Simulation summary

AlCuNiTi (space group F-43m) was studied in r2SCAN, where its elastic tensor component C11 equals 215 GPa, its elastic tensor component C12 equals 142 GPa and its elastic tensor component C44 equals 112 GPa.

ZrPbO3 (space group P21/c) was studied in r2SCAN, where its elastic tensor component C46 equals -6.4 GPa.

Within r2SCAN, CaGeO3 (space group P-1) is found to have an elastic tensor component C24 of 15.7 GPa, an elastic tensor component C25 of -1.2 GPa, an elastic tensor component C26 of -1.6 GPa, an elastic tensor component C34 of 10.5 GPa, an elastic tensor component C35 of 1.1 GPa and an elastic tensor component C36 of -2.9 GPa.

Sr2Ir2InSn3 (space group Cm) was studied in r2SCAN, where its elastic tensor component C11 equals 85.7 GPa, its elastic tensor component C12 equals 40.7 GPa, its elastic tensor component C13 equals 34.6 GPa, its elastic tensor component C22 equals 140 GPa, its elastic tensor component C23 equals 74.7 GPa and its elastic tensor component C33 equals 114 GPa.